NaInAsH (P6₃mc, no. 186) by DFT (r2SCAN) -> wavenumber of the lowest-lying optical phonon at the Brillouin zone centre (negative if imaginary) 41.83 cm⁻¹
C₂₃H₁₁F₅Te₂S₂ (P-1, no. 2) by rVV10 -> density ρ 2.213 g/cm^3, mean nearest-neighbour distance 1.301 angstrom, cell parameter along the b axis 10.65 angstrom, c 12.63 angstrom, avg. NN distance at the Te site (2 neighbors) 2.211 angstrom
C₆H₄Br₂S (P2₁/c, no. 14) by HSE06+D3 -> computed bandgap 3.6 eV
Sr₄N₄ClF (C2, no. 5) by SCAN+rVV10 -> near-Fermi-level density of states (DOS, window half-width ≈ 0.2 eV) 0.363 states/eV per atom
PdNi₂ (C2/m, no. 12) by EAM (force field) -> shear modulus (VRH average) 49.18 GPa, modulus of elasticity (Hill average) 132.8 GPa, ν_VRH 0.350, longitudinal wave speed cL in a polycrystal 4.623 km/s, shear sound speed (polycrystalline) 2.220 km/s, θD from the mean sound velocity 320.9 K
Nb₃SnS₅Se₃ (P3m1, no. 156), at a pressure of 2 GPa by r²SCAN+rVV10 -> unit-cell edge length a 3.488 angstrom, c 23.38 angstrom, density ρ 5.357 g/cm^3, mean nearest-neighbour distance 2.533 angstrom, d_min(S–first shell) 2.482 angstrom, maximum distance from S to its first-shell neighbors 2.494 angstrom
Ba₄Sr₃MgSi₄ (Pm, no. 6) by WC (remark: doubtful: the gap is so narrow that the bands may be crossed or inverted) -> computed bandgap 0.1 eV
ordered Ga₀.₂Al₀.₈P (I-4m2, no. 119) by DFT (r2SCAN) -> computed direct gap Eg,dir 2.005 eV
antimony selenobromide (P3m1, no. 156), P3m1 chemical order, 38% hetero-pairs by r²SCAN+D3(BJ) -> computed bandgap 0.9 eV [experiment: SbSeBr (Pnma): band gap = 1.92 eV (single crystal, photoconductivity spectrum)]
CoPdFe₆Pt₂Ni₆ (Cm, no. 8) by HISS -> near-Fermi-level density of states (DOS, window half-width ≈ 0.4 eV) 0.259 states/eV per atom, spin polarisation of the electronic states near the Fermi level -24.35 %, maximum site-projected spin moment 3.400 μ_B
Mn5Co (P-62m), +1.5% shear strain between [0001] and [11-20] by DFT (r2SCAN) -> reflectivity R(λ = 589 nm) 71.51 %, n(589 nm) 4.980, 589 nm extinction coefficient 5.844, n(193 nm) 0.687, 193 nm extinction coefficient 2.121
Fe₇Ni₂ (P-3m1, no. 164), +3.6% biaxial strain in (0001), no Poisson relaxation by hybrid DFT (HSE06) -> computed bandgap 0.0 eV
HfAgCuAl (F-43m, no. 216) by DFT (r2SCAN) -> near-Fermi-level density of states (DOS, window half-width ≈ 0.2 eV) 0.297 states/eV per atom, average Fermi velocity 7.941 10⁵ m/s, shear modulus (VRH average) 37.83 GPa, modulus of elasticity (Hill average) 104.1 GPa, c11 163.8 GPa, c12 127.9 GPa
AgCuAl₂S₄ (I-42m, no. 121), (001) biaxial strain, ε = +1.5% by DFT (PBEsol) -> computed bandgap 1.2 eV
LaNi₁₂B₆ (R-3m, no. 166) by DFT (r2SCAN) -> compression modulus 202 GPa
Fe₃CoMn₂ (C2/m, no. 12), +1.6% biaxial strain in (001), no Poisson relaxation by hybrid DFT (HSE06) -> near-Fermi-level density of states (DOS, window half-width ≈ 0.2 eV) 0.386 states/eV per atom, spin polarisation of the electronic states near the Fermi level -46.55 %, maximum site-projected spin moment 3.600 μ_B